## SnSi₄Ge₅ [I4̄m2], +1.5% (001) biaxial strain
DFT-r2SCAN results
harmonic average of the effective mass of holes over crystal directions: 0.130 m_e
E(ε) − E(0): 4.505 meV atom⁻¹
direction-averaged in-plane stress σ_ip (positive for tension): 2.098 GPa

## SnGeSi₄N₈ [Pm], uniaxial strain ∥ [100]: -1.2%
DFT-PBE results
harmonic average of the effective mass of holes over crystal directions: 1.520 m_e
E(ε) − E(0): 1.069 meV atom⁻¹
uniaxial stress σ (positive in tension): -2.265 GPa

## tetragonal perovskite TaSrNO₂, +3% (100) biaxial strain
DFT-PBEsol results
harmonic average of the effective mass of holes over crystal directions: 0.382 m_e
E(ε) − E(0): 28.40 meV atom⁻¹
direction-averaged in-plane stress σ_ip (positive for tension): 11.42 GPa

## NbAgCl₆, nanosheet
DFT-PBE results
harmonic average of the effective mass of holes over crystal directions: 1.552 m_e

## Ti₂PbBaO₆ [Pmm2]
DFT-PBE results
remark: doubtful
harmonic average of the effective mass of holes over crystal directions: 1.447 m_e

## ZrGeSi₂O₈ [P2/m]
DFT-PBE results
harmonic average of the effective mass of holes over crystal directions: 1.613 m_e

## Hf₂Se₃S, nanosheet, uniaxially strained by -0.8% along a shortest lattice vector
revTPSS results
harmonic average of the effective mass of holes over crystal directions: 0.179 m_e

## BaHfTi2O7 [Imma], at 4 GPa
r²SCAN+rVV10 results
remark: doubtful: the result may have an error that comes from the set-up or the analysis
harmonic average of the effective mass of holes over crystal directions: 0.708 m_e